Computed values

1. Tl2PbZrSe4 in C2/c: HSE calculated Eg^dir 1.74 eV
2. Na3Ir4Si4 in I-43m: GGA-PBE atomic volume 18.4 A^3/atom
3. PoO2 in Fm-3m: r²SCAN volumetric mass density 9.87 g/cm³, cohesive energy 3.63 eV atom⁻¹ [expt.: density 8.9 g/cm³ (cubic, 298 K)]
4. Ca2FeIrO6 in #12: r²SCAN net spin moment 0.00 μ_B/atom
5. LaCoNiSi2 in #119: r²SCAN highest magnetic moment on any atom 1.23 μB, magnetization 0.22 T, absolute spin polarisation at the Fermi level 4 %, energy gain of the FM state over the most stable alternative spin configuration 18 meV per magnetic atom
6. LaEuZr2N4 in #166: r²SCAN highest magnetic moment on any atom 6.49 μB, magnetization 0.00 T, absolute spin polarisation at the Fermi level 0.0 %, energy gain of the FM state over the most stable alternative spin configuration -5 meV per magnetic atom
7. Na2SnS3 in P21: r²SCAN net spin moment 0.00 μ_B/atom
8. LiNi2Be in #225: r²SCAN shear modulus G 81 GPa, Young's modulus of elasticity 204 GPa
9. CaFe11O16 in P-4m2: HSE volumetric mass density 4.90 g/cm³
10. Ga2B3P5O20 in #1: r²SCAN heat of formation -2.40 eV atom⁻¹
11. UMn2P2 in #139: r²SCAN net spin moment 0.00 μ_B/atom
12. KCr5Se8 in #12: r²SCAN highest magnetic moment on any atom 2.94 μB
13. MnCoP in #62, transition: Curie: r²SCAN energy cost of spin disorder 187 meV per spin, ratio of spin-disordered to spin-ordered local moment magnitude 103 %, P(spin-disordered) − P(spin-ordered) 3.6 GPa
14. Ba3Zr2Os2O12 in #224: HSE atomic volume 14.0 A^3/atom
15. CsMgBi in #129: r²SCAN net spin moment 0.00 μ_B/atom
16. SrLa2Pt3Bi4 in I-42d: GGA-PBE net spin moment 0.00 μ_B/atom
17. LiMn5O8 in #119: r²SCAN heat of formation -2.09 eV atom⁻¹
18. Fe2Se3S in #4: r2SCAN+rVV10 shear modulus G 118 GPa, Young's modulus of elasticity 274 GPa
19. RbLu2F7 in #176: HSE calculated VBM–CBM gap 9.17 eV
20. Ra2GdBiO6 in #225: r²SCAN heat of formation -2.58 eV atom⁻¹
21. Na3MnPO in #129: r²SCAN atomic volume 16.8 A^3/atom
22. W3Ir in #223: r²SCAN atomic volume 15.5 A^3/atom
23. defect chalcopyrite ZnGa2Se4: HSE calculated Eg^dir 2.39 eV [expt.: band gap 2.2 eV (defect chalcopyrite, 298 K, approximate)]
24. LaOsGe3 in #107: GGA-PBE atomic volume 20.5 A^3/atom
25. V3ReOs4Si in #148: r²SCAN net spin moment 0.00 μ_B/atom
26. (S2F3)(AsF6) in #1: r2SCAN+D4 net spin moment 0.00 μ_B/atom
27. Fe2(OH)2F4·3H2O in #5: r2SCAN+U+rVV10 highest magnetic moment on any atom 4.02 μB, magnetization 0.00 T, energy gain of the FM state over the most stable alternative spin configuration -61 meV per magnetic atom
28. Li4MgNi3O8 in #166: r2SCANh net spin moment 0.12 μ_B/atom
29. Ba2Y2Mn4O11 in #65: r2SCAN+U heat of formation -2.80 eV atom⁻¹
30. CoFeF6 in #14: GGA-PBE net spin moment 0.00 μ_B/atom
31. V2CN in R-3m: GGA-PBE bulk elastic modulus 304 GPa
32. NaPbI3 in #161: DD-RSH-CAM with spin-orbit coupling calculated VBM–CBM gap 2.51 eV